1T-titanium diselenide in P3̄m1, trigonal, ultrathin sheet, 4-layer stack
functional: PBE+D3(BJ)
⟨d_NN⟩: 2.542 Å
vertical distance between the top and bottom atoms: 20.86 Å
average layer spacing d_avg: 5.909 Å

BaScGeSi, (010) film, about 8 Å thick (on the ordered crystal's own axes), with Al for the outermost Ge
functional: DFT (PBE)
⟨d_NN⟩: 2.767 Å
vertical distance between the top and bottom atoms: 6.781 Å
shortest interatomic distance between a substituted site and the remainder of the film: 2.453 Å

cadmium selenide in Fm3̄m, cubic, (001) slab, 11.5 Å slab
functional: DFT (PBE)
⟨d_NN⟩: 2.788 Å
film thickness measured between the outermost atomic centers: 8.835 Å
shortest interatomic distance: 2.761 Å

NiAs-type vanadium phosphide in P6₃/mmc, hexagonal, (101̄0) slab, 5.4 Å slab
functional: DFT (PBEsol)
⟨d_NN⟩: 2.340 Å
film thickness measured between the outermost atomic centers: 4.624 Å
shortest interatomic distance: 2.326 Å

aluminum antimonide, (110) slab, 6.5 Å slab
functional: DFT (LDA)
⟨d_NN⟩: 2.639 Å
film thickness measured between the outermost atomic centers: 4.834 Å
shortest interatomic distance: 2.631 Å

SrCaGe in Pnma, orthorhombic, (001) slab, 4.6 Å slab
functional: DFT (PBE)
⟨d_NN⟩: 2.996 Å
film thickness measured between the outermost atomic centers: 2.735 Å
shortest interatomic distance: 2.946 Å

ordered AlP₀.₅Sb₀.₅ in R3m, rhombohedral, (112̄0) slab, 16.6 Å slab
functional: DFT (r2SCAN)
⟨d_NN⟩: 2.433 Å
film thickness measured between the outermost atomic centers: 15.51 Å
shortest interatomic distance: 2.316 Å

CoNi3 in P63/mmc, (0001) surface, 4.0 Å film
functional: DFT (PBEsol)
⟨d_NN⟩: 2.378 Å
film thickness measured between the outermost atomic centers: 1.957 Å
shortest interatomic distance: 2.378 Å

MoSeTe in P3̄m1, trigonal, ultrathin sheet, 5-layer stack
functional: PBE+D3(BJ)
⟨d_NN⟩: 2.598 Å
vertical distance between the top and bottom atoms: 30.00 Å
average layer spacing d_avg: 6.626 Å

GeBi₂Te₄ in R3m, rhombohedral, ultrathin sheet, thickness 1 layer
functional: rVV10
⟨d_NN⟩: 3.063 Å
vertical distance between the top and bottom atoms: 11.51 Å
a: 4.373 Å

PbTe, (010) film, about 8 Å thick, with Se for the outermost Te
functional: DFT (PBEsol)
⟨d_NN⟩: 3.001 Å
vertical distance between the top and bottom atoms: 5.706 Å
shortest interatomic distance between a substituted site and the remainder of the film: 2.986 Å

hexagonal tungsten(VI) oxide in P6/mmm, hexagonal, (112̄0) slab, 8.6 Å slab
functional: DFT (PBEsol)
⟨d_NN⟩: 1.916 Å
film thickness measured between the outermost atomic centers: 6.921 Å
shortest interatomic distance: 1.852 Å